Simulation summary

Compound & Space group & System & Theory & Remark & Result \\
\hline
monoclinic ZrO2 & P21/c & Cl on O's site next to interstitial H, charge -1, spin 1/2, on the O site with 3 Zr at a mean 2.09 Å, about C1 symmetry, nucleus: Zr with 6 O at 2.04 to 2.38 Å, 1 H at 2.11 Å and 1 Cl at 2.73 Å, 3.56 Å from the atom with the most spin & DD-PBE0 on HSE06 geometries & not checked against measurements & quadrupolar coupling constant of ⁹¹Zr -38.9 MHz \\
MgZnO2 & Pmc21 & K on Mg's site, an ordered alloy, in the growth that favours it most, with chemical potentials relative to the elements of -1.68 eV for K and -4.85 eV for Mg & r²SCAN with HSE06 band edges + a polaron self-interaction correction & the host itself is unstable; the chemical potentials are unsure; not converged with the cell's size; not checked against measurements & ΔEf(q = 0) with the Fermi energy at the VBM 2.34 eV \\
sinoite (disilicon dinitride oxide) & - & N_{O}-F_{O} complex, charge +1, spin 1/2, about Cs symmetry, nucleus: Si with 3 N at 1.68 Å and 1 F at 1.78 Å, 3.17 Å from the atom with the most spin, mean of 2 alike & HSE & - & local spin population from Voronoi analysis 0.000 electrons \\
a-SiO2 on a-InGaZnO4 (model 2) & - & Zn atom (bonded to 4 O at 1.93 to 2.15 Å; 3.7 Å from the defect's centre; 1.1 Å into the amorphous InGaZnO4 from the interface) at an O vacancy with added H (charge +3; 2.4 Å into the amorphous InGaZnO4 from the interface) in a stack & HSE06 ΔSCF & atoms' shifts narrowly missed their lab check; one small model of the interface; includes a wider rearrangement of the stack; an unsure alignment; atoms move off their sites; the passivant doesn't stay bonded at the defect & Zn 2p core-level shift relative to the same atom in the defect-free structure 0.14 eV \\
intermediate of the gas-phase reaction Ru(C2H5)Cp(CO)2 + Si(NH2)(OSiH3)3 → Ru(NHSi(OSiH3)3)Cp(CO)2 + C2H6 & - & singlet, in which the incoming O or N is bound to a CO's carbon; second reactant: a molecular model of an amino group on oxide; surface modeled: silicon oxynitride & PW6B95-D3(BJ)//ωB97X-D3(BJ) & not checked against measurements & H_rel (298 K, separated reactants as zero) 24.7 kJ mol⁻¹ \\
amorphous gallium zinc oxide with an atomic Ga:Zn ratio of 1:1 & - & Zn atom (bonded to 4 O; 3.98 Å from the defect) at interstitial H (charge -1; as H on metal; nearest metals Zn at 1.7 Å, Zn at 1.7 Å, Zn at 2.8 Å, Zn at 3.1 Å and Ga at 3.2 Å) & r²SCAN & not checked against measurements; a learned potential made the glass; usually not the lowest form at this charge; without the cell's charged background, about 0.2 eV higher per unit of positive charge; with the core hole its sign may differ & initial-state Zn 1s core-level binding energy shift relative to the Zn average in the defect-free film 0.03 eV; initial-state zinc 1s core-electron binding energy minus that of the same atom without the defect -0.01 eV \\
amorphous In-Ga-Zn oxide (In:Ga:Zn = 1:4:1) & - & Ga atom (bonded to 5 O at 1.87 to 2.08 Å), defect-free, quenched sample 4 & r²SCAN with semicore states & such values missed their lab check; a learned potential made the glass & ⁷¹Ga C_Q -19.1 MHz \\
4H-SiC & P63mc & O on C's site next to Sc on Si's site, on the hexagonal site of C and the quasi-cubic site of Si, net spin 1 μB at charge 0 and 0 μB at charge -1 & HISS & such values missed their lab check & emission bandwidth at 0 K for hole capture by a center of charge -1 0.49 eV \\
reaction Ni(tmeda)Cl2(g) + 1/2 N2H4(g) → Ni(s) + tmeda(g) + 1/2 N2(g) + 2 HCl(g) & - & tmeda: tetramethylethylenediamine & optB88-vdW//rev-vdW-DF2 & this method missed its lab check, putting depositions too far uphill & reaction energy without zero-point or thermal corrections 0.67 eV; ΔG_rxn (200 °C, each gas at 1 bar) -1.16 eV; ΔG_rxn (300 °C, each gas at 1 bar) -1.47 eV; ΔG_rxn (400 °C, each gas at 1 bar) -1.78 eV \\
the reaction HCOOH* → CHOH* + O* on Ir(211) precovered with 1.8 CH2CHCH2 per nm² & - & 1.09 nm² cell & r²SCAN+rVV10//rev-vdW-DF2 & not checked against measurements & surface reaction energy ΔE, each adsorbate in its own cell -0.50 eV \\
reactant complex of the gas-phase protolysis Co(EtCp)2 + HCOOH → Co(EtCp)(HCOO) + EtCpH & - & doublet; EtCpH: 1-ethylcyclopentadiene & ωB97X-D3(BJ) & - & d(Co–C) for the bond broken by the reaction 2.08 Å; Mayer bond order (MBO) of the Co–C bond cleaved during the reaction 2.13; d(H–O) for the bond broken by the reaction 0.98 Å; Mayer bond order (MBO) of the H–O bond cleaved during the reaction 0.92; Co–O distance (bond formed in the reaction) 4.89 Å; Co-O Mayer bond order (bond formed by the reaction) 0.00 \\
aqueous reaction of HF2⁻ and NH4⁺ with Si(NHSiH3)(OH)2-NHSiH3 (a model cluster for Si3N4) that breaks the Si–N bond & - & 3 extra explicit water molecules, etchant 1 M with components pre-complexed, second non-lowest alternative, associative route & ωB97M-V/C-PCM//B3LYP-D4 & this method missed its lab check; ωB97M-V's Si-N barriers are far below those from measured etch rates & activation free energy at 25 °C (largest rise from the reactants or any earlier minimum) 60.6 kJ mol⁻¹ \\
elementary step ScBr3* → ScBr2* + Br* on Al3Sc(111) (Al/Sc termination, CH3 precoverage 8.6 nm⁻²) & - & slab cell with a surface area of 1.16 nm² & r²SCAN+rVV10//rev-vdW-DF2 & the same calculation in rev-vdW-DF2 missed its lab check on clean surfaces' barriers; the layer rearranges into a higher form than its reference, and a lower one may exist; the barrier may be too high, as the path starts above the reactants' lowest state; the saddle has no imaginary mode on a rigid slab & reaction barrier measured from the adsorbed reactant 1.75 eV \\
step CH3OH* → CH3* + OH* on the (0001) surface of ruthenium precovered with 1.3 (Cp) per nm² & - & slab cell with a surface area of 1.59 nm² & r²SCAN+rVV10//rev-vdW-DF2 & the same calculation in rev-vdW-DF2 missed its lab check on clean surfaces' barriers; a structure isn't fully relaxed; a lower path, on which other bonds change too, may exist; the clean surface's cell may differ in width & difference in gas-referenced transition-state energy between the covered and clean surfaces (covered − clean) -0.32 eV \\
bare θ-TaN(0001), ending in Ta & - & surface Ta atom (bonded to 3 N, and to Cl and Mo of the adsorbate; 0.1 Å above the adsorbate-free surface's top heavy atom) beside reacted MoCl5 (split into Cl2Mo (on Ta) and 3 × Cl (on Ta)), adsorption density 1.12 nm⁻² & PBEsol ΔSCF on r²SCAN+rVV10 geometries & its lab check passed, but had no case like this; the surface is metastable, as it has a lower form; other products may be lower & Ta 4f7/2 CLS relative to the substrate component -0.50 eV \\
CH3N(CH3)CH2C(CH3)O_ads → CH3CCH2N(CH3)CH3_ads + O_ads on aluminum-terminated Ni2Al3(10-11) & - & - & optB88-vdW//rev-vdW-DF2 & the same calculation in rev-vdW-DF2 missed its lab check; the barrier may be far too high, as the path may not begin at the reactant's lowest pose & reaction barrier measured from the adsorbed reactant 0.91 eV; TS energy vs. gas-phase reactant -2.40 eV \\
attack of HF2⁻, accompanied by NH4⁺, that cleaves the Ta–O bond of TaO(OH)2-OTaO(OH)2 (a molecular model of Ta2O5) in water & - & explicit solvation by 3 extra waters, 1 molar etchant in preassociated form, bond from metal to entering group formed first & ωB97M-V/SMD//B3LYP-D4 & this method missed its lab check; includes the metal's uptake of water; the metal may hold too few waters; forms with a further bridge, which can be much lower, were left out & electronic energy ΔE of the product complex referenced to the free reactants -206.7 kJ mol⁻¹ \\
non-crystalline In–Ga–Zn oxide with [In]:[Ga]:[Zn] = 5:1:3 & - & O atom (bonded to 3 In and 1 Zn; 3.68 Å from the defect) at an O vacancy holding one H (charge +1; as H on metal; the missing O was bonded to 4 In; nearest metals In at 2.0 Å, In at 2.0 Å, In at 2.3 Å, In at 3.6 Å and In at 3.6 Å) & r²SCAN & not checked against measurements; a learned potential made the glass; without the cell's charged background, about 0.2 eV higher per unit of positive charge; with the core hole its sign may differ & initial-state O 1s core-level binding energy shift relative to the O average in the defect-free film 0.06 eV; initial-state oxygen 1s core-electron binding energy minus that of the same atom without the defect 0.05 eV \\
the aqueous oxidation of the In-P bond of In(OH)2(H2O)-PH2 (a cluster model of InP) by H2O2 & - & 4 further explicit waters, etchant at 1 mol/L, a second alternative to the lowest path found, multistep oxidation & PBE0-D3(BJ)/SMD//B3LYP-D4 & this method missed its lab check; the metal has fewer neighbors than in many solids, so may react far more easily than its film; the metal may hold too few waters; ωB97M-V's barriers on metals are below measured ones & activation free energy at 25 °C (largest rise from the reactants or any earlier minimum) 121.6 kJ mol⁻¹ \\
aqueous conversion of [TeO(C6H5O7)(OH)3]²⁻ (octahedral, singlet, ligand bound by 1 alcohol O and 1 carboxyl O, protonated at carboxyl O) to [TeO(C6H4O7)(OH)2]²⁻ (octahedral, singlet, ligand bound by 1 alcohol O and 2 carboxyl O) & - & balanced by liquid water; ligand, in any protonation state: citrate & ωB97M-V/SMD//B3LYP-D4 with no outer waters & not checked against measurements & standard free energy change ΔG° at 25 °C 8.9 kJ mol⁻¹ \\
Ni(CH2CHCH2)/Si-terminated NiSi2(111) with an Ni precoverage of 15.6 nm⁻² & - & slab cell with a surface area of 1.15 nm² & RPBE//rev-vdW-DF2 & the same calculation in rev-vdW-DF2 missed its lab check on clean surfaces & reaction energy of formation from solid nickel, gaseous CH4 and gaseous H2 3.27 eV; adsorption energy difference from the bare surface (positive if weaker) 0.81 eV \\
HfB2 & P6/mmm & AlB2-type structure, in tension along [10-10], other stresses relaxed & r²SCAN & - & transverse strain ε_[-12-10] under an applied tensile strain of 12.5% -1.1 %; transverse strain ε_[-12-10] under an applied tensile strain of 13.8% -1.2 %; transverse strain ε_[-12-10] under an applied tensile strain of 15% -1.3 % \\
P21/c Hf0.5Zr0.5O2 with 3.12% of the cations replaced by Ba, charge-balanced by O vacancies at 1.56% site concentration & - & in-plane lattice fixed to the polar phase's (111) plane at 0% biaxial strain, most stable orientation of this phase, one Zr16Hf15BaO63 special quasirandom structure & r²SCAN & not checked against measurements; the monoclinic phase is strongly distorted & energy difference from the polar Pca2_1 film, E − E_film(Pca2_1) 50.0 meV per formula unit \\
polar orthorhombic (Pca21) HfO2 with Sr on 6.25% of the cation sites and compensating vacancies on 3.12% of the O sites & - & clamped to the polar phase's (111) plane at 0% biaxial strain, in its own lowest orientation, one quasi-random Hf30Sr2O62 cell & GGA-PBEsol & not checked against measurements & calculated bandgap (counting any defect levels) 3.60 eV \\